Crystal, Symmetry, Case, Method, Remark, Ionization energy [eV], experiment
4H-carborundum, P6_3mc, "(10-10) slab, slab thickness 10.7 Å, H-passivated", PW91, -, 5.04, -
WMoSe4, Pmma, "sheet, 1 layer", optB88-vdW, -, 5.63, -
potassium metaantimonate (KSbO3), R-3, "(10-11) slab, 4.5 Å thin film", r2SCAN+D3(BJ), -, 5.93, -
rutile magnesium difluoride, -, "(001) slab, 6.0 Å thin film", HSE06@PBE, -, 10.08, -
W2MoTeS3Se2, -, 2D sheet, WC, doubtful, 5.11, -
zincblende cadmium monosulfide, -, "(110) slab, 16.8 Å thin film", HSE06@PBE, -, 6.65, "CdS (phase not stated): ionisation energy 6.7 eV (single crystal, (110) face, 1x1 surface)"
InGaBAs3, P3m1, "(11-20) slab, 7.9 Å thin film", PBE, -, 4.79, -
AlGa5Se6 (aluminum gallium selenide), -, 2D sheet, HSE06@PBE, doubtful, 6.12, -
Ga3AlAs4 (gallium aluminum arsenide), P3m1, "(11-20) slab, 8.1 Å thin film", PBE, -, 5.27, -
SnGeO4, Cmmm, "(100) surface, 9.7 Å film", PBEsol, -, 7.77, -
Cd2AsCl, P3m1, "(11-20) slab, 9.0 Å thin film", HSE06, -, 5.53, -
Sn2GeSeTe2, P3m1, "(11-20) slab, 6.4 Å thin film", TPSS, -, 4.75, -
Ge2N2O, Cmc2_1, "(010) slab, 8.7 Å thin film", PBE0@PBE, -, 7.83, -
Mg2ZnO3 (magnesium zinc oxide), Immm, "(010) slab, 8.6 Å thin film", HSE06, -, 5.94, -
GaBSb2, R3m, "(11-20) slab, 8.1 Å thin film", PBEsol, -, 4.57, -
GeAsSe, -, "neutral Se vacancy defect (Vac_Se) in a sheet, 24-atom simulation cell", HSE06, doubtful, 6.19, -
beta-gallium monoselenide, -, "2D sheet, 4-layer slab", MS2, -, 5.46, GaSe (phase not stated): ionisation energy 5.4 eV
ScZnAlO4, R3m, "(11-20) surface, 4.8 Å film", PBEsol, -, 5.78, -
lead zirconate titanate 50/50 (Pb2ZrTiO6), Amm2, "(010) slab, 8.0 Å thin film", PBEsol, -, 5.45, -
InGa2As2Sb, P3m1, "(11-20) slab, 8.4 Å thin film", LDA, -, 4.86, -
barium yttrium niobate (Ba2YNbO6), Fm-3m, "(110) slab, 9.0 Å thin film", r2SCAN, -, 5.50, -
beta-trigermanium tetranitride, -, "(0001) slab, 4.7 Å thin film", PBE, -, 6.11, -
Li2PdO2 (lithium palladium oxide), Immm, "(010) slab, 7.6 Å thin film", PBEsol, -, 4.16, -
MgZn2Se3 (magnesium zinc selenide), Imm2, "(010) slab, 6.1 Å thin film", HSE06@PBE, -, 6.78, -